DFT results

Li2CeTeO6 [R-3]
functional: r²SCAN
Ce 5d orbital occupancy per atom: 1.4
centroid of the occupied Ce 5d PDOS (E_VBM = 0): -2.81 eV
Ce 4f orbital occupancy per atom: 0.9
centroid of the occupied Ce 4f PDOS (E_VBM = 0): -1.17 eV
Te 5s orbital occupancy per atom: 0.7
centroid of the occupied Te 5s PDOS (E_VBM = 0): -8.58 eV

Cs₂PbCoBr₆ [C2/m, No. 12]
functional: HSE
computed minimum direct band gap: 3.29 eV
computed band gap including spin-orbit coupling: 3.22 eV